Computed values

When Zn on the Ga site (ZnGa) in ScGaSb2 (space group #166) (doped with 25% zinc) is calculated with DFT-PBEsol, the density of states within about 0.4 eV of the Fermi level is 0.653 states/eV per atom.

When Nb2WMoS8 (space group #25) is calculated with DFT (LDA) (remark: doubtful), the density of states within about 0.4 eV of the Fermi level is 0.445 states/eV per atom.

We ran SCAN on O substituting for C in HfZrC2 (space group R-3m) (1 in 14) and found that its density of states within about 0.4 eV of the Fermi level is 0.138 states/eV per atom.

When As on the Ge site (AsGe) (site 2 of 4) in Ge4Si3C (space group #160) (1-in-16 replacement) is calculated with DFT-PBEsol, the density of states within about 0.4 eV of the Fermi level is 0.136 states/eV per atom.

When Sn substituting for Ga (next to 4 Sb) in Ga3AsSb2 (space group P3m1) (1 in 12) is calculated with DFT-PBE, the density of states within about 0.4 eV of the Fermi level is 0.126 states/eV per atom.

We ran RPBE on a neutral N-site vacancy (v(N)) (next to 3 Mo and 3 V) in VMo3N4 (space group #164) (supercell size: 32 atoms) and found that its density of states within about 0.4 eV of the Fermi level is 0.477 states/eV per atom.

When Al substituting for Sn in SiSn (space group R-3m) (7.14% Al) is calculated with DFT (r2SCAN), the density of states within about 0.4 eV of the Fermi level is 0.206 states/eV per atom.

We ran DFT-PBEsol on Cu on the Li site (CuLi) in Li3Ag (space group #194) (1-in-18 replacement) and found that its density of states within about 0.4 eV of the Fermi level is 0.337 states/eV per atom.

When Zr on the Na site (ZrNa) in NaGa4 (space group #139) (1-in-5 replacement) is calculated with DFT-PBE, the density of states within about 0.4 eV of the Fermi level is 0.268 states/eV per atom.

We ran DFT-PBE on Zn substituting for Al (site 4 of 5) in CdAl7 (space group P2/m) (2.38% Zn) and found that its density of states within about 0.4 eV of the Fermi level is 0.417 states/eV per atom.

We ran PBE+rVV10L on a neutral Se-site vacancy (VSe) (next to 3 Nb) in NbMoSe4 (space group #187) (supercell size: 24 atoms) and found that its density of states within about 0.4 eV of the Fermi level is 0.280 states/eV per atom.

When a neutral Si-site vacancy (VSi) (next to 3 W and 6 Zr) in ZrWSi (space group #157) (supercell size: 27 atoms) is calculated with DFT (r2SCAN), the density of states within about 0.4 eV of the Fermi level is 0.705 states/eV per atom.

We ran r2SCAN+D3(BJ) on vanadium on the W site in NbWSe4 (space group #187) (1-in-4 replacement) (remark: doubtful) and found that its density of states within about 0.4 eV of the Fermi level is 0.499 states/eV per atom.

We ran DFT (r2SCAN) on a neutral Ru vacancy in TaRu3 (space group Pm-3m) (32-atom cell) and found that its density of states within about 0.4 eV of the Fermi level is 1.035 states/eV per atom.

When a neutral Cl-site vacancy (VCl) (site 4 of 6) in Ru2Cl3Br3 (space group #6) (supercell size: 32 atoms) is calculated with PBE+D3(BJ) (remark: doubtful), the density of states within about 0.4 eV of the Fermi level is 0.607 states/eV per atom.

We ran DFT-PBE on Mo3Fe3N (space group #227) (remark: not the ground state) and found that its density of states within about 0.4 eV of the Fermi level is 1.034 states/eV per atom, its spin polarisation near the Fermi level is 1.93 % and its largest spin moment on one atom is 1.330 μB.

When a neutral N-site vacancy (VN) (site 1 of 3) in Hf4N3 (space group #160) (supercell size: 28 atoms) is calculated with DFT-PBE, the density of states within about 0.4 eV of the Fermi level is 0.445 states/eV per atom.

We ran DFT-PBEsol on CrMoN2 (space group Pmm2) and found that its density of states within about 0.4 eV of the Fermi level is 0.631 states/eV per atom.

When Ta2VB6 (space group #166) is calculated with DFT-PBE, the density of states within about 0.4 eV of the Fermi level is 0.405 states/eV per atom.

We ran DFT-PBEsol on BaSrHf2Pt4Bi4 (space group #160) and found that its density of states within about 0.4 eV of the Fermi level is 0.279 states/eV per atom.

When C on the B site (CB) (site 1 of 4) in Fe3NiB4 (space group #6) (doped with 25% carbon) is calculated with DFT-PBEsol, the density of states within about 0.4 eV of the Fermi level is 0.689 states/eV per atom, the spin polarisation near the Fermi level is -32.96 %, the net spin moment of the cell is 1.772 μB and the largest spin moment on one atom is 0.677 μB.

We ran DFT-PBE on N substituting for C in CrCTe (space group Pmn21) (12.5% N) and found that its density of states within about 0.4 eV of the Fermi level is 0.419 states/eV per atom, its spin polarisation near the Fermi level is 52.64 %, its net spin moment of the cell is 18.45 μB and its largest spin moment on one atom is 2.222 μB.

When Bi on the Ta site (BiTa) in TaMoS3Se (space group #156) (1-in-4 replacement) is calculated with PBE+D3(BJ), the density of states within about 0.4 eV of the Fermi level is 0.220 states/eV per atom.

When Ga on the Si site (GaSi) (next to 2 C) in Si4C3Ge (space group #25) (1-in-16 replacement) is calculated with rev-vdW-DF2, the density of states within about 0.4 eV of the Fermi level is 0.073 states/eV per atom.